First-principles data

| compound | symmetry | case | theory | result |
|---|---|---|---|---|
| YAl₃O₆(100) slab | No. 15 | film 9.6 angstroms in thickness | r2SCAN+D3(BJ)-ATM | IP 5.14 eV |
| InGaAl₈N₁₀ | No. 83 | - | PBEsol | energy relative to the composition-weighted average of GaAl₄N₅ and InAl₄N₅ in their I4/m forms 10.66 meV/atom; hole effective mass (harmonic mean over directions) 1.631 m₀ |
| CdZn₃S₂Te₂ | No. 156 | - | PBEsol | lowest zone-centre optic mode frequency (negative when imaginary) 33.37 cm-1 |
| Pd₄Au₅ | - | (100) film, film thickness ~8 Å, {110}-oriented with respect to the parent cubic axes | HSE06 | calculated electronic band gap 0.00 eV |
| Ba₅ZnCd₅ | No. 38 | - | HSE06 | density of electronic states g(E) within roughly 0.4 eV on either side of the Fermi level 0.776 states/eV per atom |
| Cd₅Hg₂Se₇ | No. 1 | neutral Cd vacancy (site 2 of 5), 28 atoms per supercell, pure elements as reference | r2SCAN | defect formation energy 3.60 eV |
| Rb4KI5 | I4/mmm | (100) surface, 10.2 Å film | r2SCAN | CBM depth below vacuum 1.41 eV |
| RhPt | No. 166 | - | r2SCAN | calculated electronic band gap 0.00 eV |